Calculated properties

Q: What does DFT-r2SCAN give for the (310) surface of HfZr4N5 in I4/m?
A: The electron work function is 2.15 eV.

Q: What does DFT-r2SCAN give for ZrTi2Ni in Cmcm?
A: The mass density is 6.03 g/cm³, the decomposition energy (negative if stable) is 15 meV/atom, the cohesion energy is 5.13 eV per atom and the D(E_F) is 0.65 per eV per atom.